First-principles data

AuP2 (Cmmm) by r²SCAN (remark: metallic, and in good metals electrons carry most of the heat) -> bulk over shear modulus 4.11, longitudinal sound speed 4.10 km/s, transverse sound speed 1.76 km/s, mean sound speed 1.99 km/s, Debye temperature 221 K, minimum lattice thermal conductivity 0.59 W/(m K)
In1 La1 Sn6 (P4/mmm) by r²SCAN -> electrons per atom (filled shells, In 5p) 1.6, band centre from the Fermi level (filled shells, In 5p) -4.96 eV, electrons per atom (filled shells, Sn 5s) 1.6, band centre from the Fermi level (filled shells, Sn 5s) -6.70 eV, electrons per atom (filled shells, Sn 5p) 2.4, band centre from the Fermi level (filled shells, Sn 5p) -2.93 eV
F8 In2 Mn1 (C2/m) by r²SCAN+U -> volume 13 Å³/atom
La3ZnGa3 (C2/m) by r²SCAN -> calculated band gap 0.0 eV
Cu1 Mn1 Pt1 S4 (Imma) by r²SCAN -> states at the Fermi level per eV per atom of its element (Cu 3d) 0.042, states at the Fermi level per eV per atom of its element (Mn 3d) 0.16, states at the Fermi level per eV per atom of its element (Pt 5d) 0.040, states at the Fermi level per eV per atom of its element (S 3p) 0.073
V4Mo3Sn (P4/mmm) by r²SCAN -> mean Bader charge (V) 0.66 e, mean Bader charge (Mo) -0.62 e, mean Bader charge (Sn) -0.79 e
La2AcO4Br (P4/mmm) by r²SCAN -> volume 21 Å³/atom
Ni9 Ti2 Zn1 (P4/mmm) by r²SCAN -> colour CIELAB (L*) 85, colour CIELAB (a*) 2, colour CIELAB (b*) 1, colour CIELAB (C*) 2
Au1 La2 Ni3 Sn4 (P-4m2) by r²SCAN -> reflectance (450 nm) 41 %, reflectance (550 nm) 47 %, reflectance (633 nm) 50 %, reflectance (650 nm) 49 %
Cd1 Cr4 Mg1 Se8 (F-43m) by r²SCAN -> field gradient Vzz (Mg) 0.00 ×10²¹ V/m², field gradient Vzz (Cd) 0.00 ×10²¹ V/m², field gradient Vzz (Cr) -1.03 ×10²¹ V/m², field gradient's asymmetry (Cr) 0.00, quadrupole coupling size (Cr) 3.73 MHz, highest NQR line (Cr) 1.86 MHz
Ba1 Br6 Cs1 Sc1 (P-31c) by r²SCAN+rVV10 -> electron mass (in the ab plane) 44 m_e, electron mass (along c) 21 m_e
dhcp FeH by r²SCAN -> plasma frequency 5.26 eV, rms Fermi velocity 3.87 ×10⁵ m/s, resistivity times mean free path 8.78 ×10⁻¹⁶ Ω m², lowest plasma frequency 4.69 eV, highest plasma frequency 6.25 eV, resistivity times mean free path along best axis 7.54 ×10⁻¹⁶ Ω m²